* RbKAg2Te2 (P-3m1): r2SCAN average electron effective mass 0.11 m₀
* In5GaSb6 (C2): HISS+SOC average electron effective mass 0.02 m₀
* ZnTe (R-3m), sheet, 1 layer: HISS average electron effective mass 0.12 m₀
* chalcopyrite CdSiP$_{2}$: r2SCAN+D4 average electron effective mass 0.34 m₀
* ordered In$_{0.25}$Al$_{0.5}$Ga$_{0.25}$P$_{0.75}$As$_{0.25}$ (#6): PBEsol (remark: doubtful: two programs disagree under PBEsol) average electron effective mass 0.31 m₀
* GaLaSe$_{2}$ (#26): r2SCAN average electron effective mass 0.57 m₀
* Sn$_{2}$BaO$_{3}$ (#63): AM05 average electron effective mass 0.21 m₀
* ordered BaS$_{0.2}$Se$_{0.8}$ (#71): GAM (remark: doubtful) average electron effective mass 0.45 m₀
* Hf2PdS6 (P-1): PBEsol (remark: doubtful) average electron effective mass 0.38 m₀
* Sn$_{3}$Se$_{2}$S$_{4}$ (#2), nanosheet, 2-layer-thick film: rev-vdW-DF2 (remark: doubtful) average electron effective mass 0.36 m₀
* SnGeSe2 (P21/c), sheet, 2 layers: LDA average electron effective mass 0.25 m₀
* Sn$_{5}$Mg$_{3}$O$_{8}$ (#35), nanosheet, number of layers: 1: r2SCAN+D3(BJ) average electron effective mass 0.63 m₀
* KICl2 (P63/mmc): SCAN+rVV10 average electron effective mass 0.87 m₀
* GaB4AsP3Sb (P1): PBEsol (remark: doubtful) average electron effective mass 0.31 m₀
* ZrOTe (#129), nanosheet, 2-layer-thick film: HISS+SOC average electron effective mass 0.93 m₀
* FeMgCs$_{2}$H$_{6}$ (#164): LDA average electron effective mass 0.97 m₀
* AcCsSSe (#160): sX-LDA average electron effective mass 0.56 m₀
* SrAg2TeS (No. 63): BEEF-vdW average electron effective mass 0.13 m₀
* Pb2SrCaTe4 (P2/m): PBEsol average electron effective mass 0.19 m₀
* ordered BaHf$_{0.5}$Zr$_{0.5}$Sn$_{2}$O$_{7}$ (#5): SG4 average electron effective mass 0.41 m₀
* TaZrScO$_{6}$ (#102): LDA average electron effective mass 1.34 m₀
* PtHfS$_{3}$Se (#6), nanosheet, 2-layer-thick film: HSE06+D3 average electron effective mass 0.37 m₀
* ordered Ag$_{2}$Sn$_{0.5}$Si$_{0.5}$STe$_{2}$ (#8): r2SCAN (remark: doubtful: the gap is so narrow that the bands may be inverted) average electron effective mass 0.13 m₀
* Mg2Cd2S3Te (R3m): r2SCAN+rVV10 average electron effective mass 0.20 m₀
* Ga$_{2}$Al$_{2}$In$_{3}$P$_{2}$As$_{5}$ (#8): PBEsol average electron effective mass 0.05 m₀
* Ga$_{3}$SiCP$_{3}$ (#6): GLLB-SC average electron effective mass 0.23 m₀
* HfTeSCl$_{2}$ (#8): rev-vdW-DF2 average electron effective mass 0.43 m₀
* CdZn4S2Te3 (R3m): r2SCAN average electron effective mass 0.16 m₀
* In$_{3}$ScSi$_{4}$O$_{14}$ (#166): rSCAN average electron effective mass 0.36 m₀
* Nb$_{3}$TeCl$_{7}$ (#164): r2SCAN+D3(BJ) average electron effective mass 4.62 m₀
* Pt$_{2}$HfS$_{2}$Se$_{4}$ (#12), nanosheet, number of layers: 1: GLLB-SC average electron effective mass 0.66 m₀
* Cs2SnCl3Br (I4mm): mBEEF average electron effective mass 0.30 m₀